DFT results

intermetallic W6IrRh [Pm-3] by r2SCAN+SOC → calculated band gap 0.00 eV
cubic yttrium sesquioxide by HSE06 → calculated band gap 5.66 eV [lab value: band gap 5.8 eV]
aurous iodide [Cmcm] by HSE06+D3(BJ) → calculated band gap 2.37 eV
lead cadmium tin selenide (Pb2Cd2SnSe5) [P-1], at 3 GPa by PBEsol → calculated band gap 0.20 eV
Cd3Hg2SSe4 [R3m], +2% uniaxial strain along [0001], other dimensions held by MS-PBEl → calculated band gap 0.00 eV
Cd2HgSeTe2 [Imm2], on the lattice of Pb2HgSeTe2 by AM05 → calculated band gap 0.00 eV
TaNbCo4 [P63mc] by SOGGA → calculated band gap 0.00 eV
lithium palladium antimonide (LiPd2Sb) [Fm-3m], using the YPd2Sb cell parameters by HSE06 → calculated band gap 0.00 eV
silver gallium ditelluride [Amm2] by HSE06 → calculated band gap 0.00 eV [lab value: AgGaTe2 (chalcopyrite, I-42d): band gap 1.32 eV (direct)]
C6N12O16 [P2_1/c], at 2 GPa by HSE06+D3 → calculated band gap 4.07 eV
TiIr [P4/mmm] by N12 → calculated band gap 0.00 eV [lab value: TiIr (phase not stated): band gap 0 eV (a metal, no gap)]
zirconium molybdenum tungsten oxide (ZrMoWO8) [Cm], ε_[010] = +0.75%, uniaxial by GW (G0W0@HSE06) → calculated band gap 5.04 eV